According to r2SCAN, PbCa3S4 in Pmmm has an electron occupation of the 6s subshell per lead atom of 1.9, an occupied Pb 6s band center relative to the valence band maximum of -6.84 eV, an electron occupation of the 6p subshell per lead atom of 1.6, an electron occupation of the 3p subshell per sulfur atom of 5.2 and an occupied S 3p band center relative to the valence band maximum of -2.38 eV.
At the r2SCAN level, Er2Ba3O5Cl2 in I4/mmm shows an electron occupation of the 3p subshell per chlorine atom of 5.7 and an occupied Cl 3p band center relative to the valence band maximum of -2.76 eV.
At the r2SCAN level, Ta2Sm4Na2K2O13 in C2/c shows an electron occupation of the 3p subshell per potassium atom of 6.0, an occupied K 3p band center relative to the valence band maximum of -12.39 eV, an electron occupation of the 5d subshell per samarium atom of 1.2, an occupied Sm 5d band center relative to the valence band maximum of -2.12 eV, an electron occupation of the 5d subshell per tantalum atom of 2.5 and an occupied Ta 5d band center relative to the valence band maximum of -3.31 eV.
At the r2SCAN level, TaPaTl2O6 in Fm-3m shows an electron occupation of the 5f subshell per protactinium atom of 1.5, an occupied Pa 5f band center relative to the valence band maximum of -2.88 eV, an electron occupation of the 5d subshell per tantalum atom of 2.3, an occupied Ta 5d band center relative to the valence band maximum of -4.63 eV, an electron occupation of the 2p subshell per oxygen atom of 4.8 and an occupied O 2p band center relative to the valence band maximum of -3.08 eV.
At the r2SCAN level, Mg3AgIn4 in C2/m shows an electron occupation of the 4d subshell per silver atom of 9.9, a mean energy of the filled silver 4d states measured from the Fermi level of -5.27 eV, an electron occupation of the 5s subshell per indium atom of 1.4, a mean energy of the filled indium 5s states measured from the Fermi level of -5.18 eV, an electron occupation of the 5p subshell per indium atom of 2.4 and a mean energy of the filled indium 5p states measured from the Fermi level of -3.04 eV.
At the r2SCAN level, SnIn3La12 in P4/mmm shows an electron occupation of the 5d subshell per lanthanum atom of 2.3, a mean energy of the filled lanthanum 5d states measured from the Fermi level of -1.09 eV, an electron occupation of the 4f subshell per lanthanum atom of 0.1, a mean energy of the filled lanthanum 4f states measured from the Fermi level of -0.78 eV, an electron occupation of the 5s subshell per indium atom of 1.2 and a mean energy of the filled indium 5s states measured from the Fermi level of -5.15 eV.
According to r2SCAN, Ga4Au3La in P4/mmm has an electron occupation of the 4s subshell per gallium atom of 1.2, a mean energy of the filled gallium 4s states measured from the Fermi level of -6.47 eV, an electron occupation of the 4p subshell per gallium atom of 2.1 and a mean energy of the filled gallium 4p states measured from the Fermi level of -3.70 eV.
According to r2SCAN+rVV10, AgTe2S in Cm has an electron occupation of the 4d subshell per silver atom of 9.7, a mean energy of the filled silver 4d states measured from the Fermi level of -4.37 eV, an electron occupation of the 5s subshell per tellurium atom of 1.9, a mean energy of the filled tellurium 5s states measured from the Fermi level of -11.34 eV, an electron occupation of the 5p subshell per tellurium atom of 4.0 and a mean energy of the filled tellurium 5p states measured from the Fermi level of -3.21 eV.
According to r2SCAN, Ca4GeP4 in P42/nmc has an electron occupation of the 4s subshell per germanium atom of 1.2, an occupied Ge 4s band center relative to the valence band maximum of -10.19 eV, an electron occupation of the 4p subshell per germanium atom of 2.6, an electron occupation of the 3p subshell per phosphorus atom of 4.6 and an occupied P 3p band center relative to the valence band maximum of -1.75 eV.
At the r2SCAN+rVV10 level, Na2CeUTe4 in P2/m shows an electron occupation of the 5s subshell per tellurium atom of 1.7, an occupied Te 5s band center relative to the valence band maximum of -11.04 eV, an electron occupation of the 5p subshell per tellurium atom of 4.7 and an occupied Te 5p band center relative to the valence band maximum of -2.64 eV.
At the r2SCAN+U level, ZrMn2F8 in C2/m shows an electron occupation of the 3d subshell per manganese atom of 5.1, an occupied Mn 3d band center relative to the valence band maximum of -1.59 eV, an electron occupation of the 4d subshell per zirconium atom of 1.5, an occupied Zr 4d band center relative to the valence band maximum of -5.44 eV, an electron occupation of the 2p subshell per fluorine atom of 5.6 and an occupied F 2p band center relative to the valence band maximum of -4.18 eV.
According to r2SCAN, InCd2Pd in P63/mmc has an electron occupation of the 4d subshell per palladium atom of 9.5, a mean energy of the filled palladium 4d states measured from the Fermi level of -3.33 eV, an electron occupation of the 4d subshell per cadmium atom of 10, a mean energy of the filled cadmium 4d states measured from the Fermi level of -9.30 eV, an electron occupation of the 5s subshell per indium atom of 1.5 and a mean energy of the filled indium 5s states measured from the Fermi level of -5.73 eV.